Computed values

Sr$_3$In$_2$P$_4$ (Pnnm, #58), oxygen atom occupying a phosphorus lattice site (O$_{P}$), at (x, y, z) = (0.24, 0.57, 0), Wyckoff 4g by HSE06 → E(0/+) - E$_{VBM}$ 0.99 eV, E$_{CBM}$ - E(0/+) 0.34 eV, E(-/0) - E$_{VBM}$ 1.04 eV, E$_{CBM}$ - E(-/0) 0.29 eV